Simulation summary

When TaCo2Cu (P4/mmm, no. 123) is calculated with EAM (force field) (remark: doubtful: it relaxed to a cell whose proportions differ from the given one's by over 8%), the lowest optical phonon at the zone centre (negative if imaginary) is 145.3 cm⁻¹.
We ran LDA on In3Al2P3As2 (Imm2, no. 44) and found that its lowest optical phonon at the zone centre (negative if imaginary) is 46.41 cm⁻¹.
We ran HSE06 on BaScSiF (P4/nmm, no. 129) (under biaxial strain of -0.75% in the (100) plane) and found that its lowest optical phonon at the zone centre (negative if imaginary) is 62.90 cm⁻¹.
We ran SevenNet-l3i5 (machine-learned potential) on YZrLi2 (Fm-3m, no. 225) and found that its lowest optical phonon at the zone centre (negative if imaginary) is 139.8 cm⁻¹.
When Cu5Bi (C2/m, no. 12) is calculated with r2SCAN, the lowest optical phonon at the zone centre (negative if imaginary) is -34.83 cm⁻¹.
When β-diniobium carbide (P-31m, no. 162) is calculated with r2SCAN, the lowest optical phonon at the zone centre (negative if imaginary) is 142.8 cm⁻¹.
We ran MACE-MPA-0 (machine-learned potential) on L12 MnNi3 (under biaxial strain of -1.6% in the (001) plane) and found that its lowest optical phonon at the zone centre (negative if imaginary) is 191.2 cm⁻¹.
We ran HSE06 on CsAuF6 (R-3m) (+1% biaxial strain in the (0001) plane) and found that its lowest optical phonon at the zone centre (negative if imaginary) is -27.08 cm⁻¹.
We ran PET-OMat-S (machine-learned potential) on Sc3FeO (Pm-3m, no. 221) (under biaxial strain of -0.5% in the (111) plane) and found that its lowest optical phonon at the zone centre (negative if imaginary) is 144.6 cm⁻¹.
When SrCu2O2 (I4_1/amd, no. 141) ([110] axis strained uniaxially by -1.6%) is calculated with PBEsol, the lowest optical phonon at the zone centre (negative if imaginary) is 49.41 cm⁻¹, the mean electronic relative permittivity is 6.299 and the long-wavelength refractive index (mean over directions) is 2.510.
When Zr2AuAs4 (P-4m2, no. 115) is calculated with r2SCAN, the lowest optical phonon at the zone centre (negative if imaginary) is 48.17 cm⁻¹.
When Sn3SiO8 (P-4m2) (at 2.5 GPa) is calculated with HSE06, the lowest optical phonon at the zone centre (negative if imaginary) is -254.3 cm⁻¹.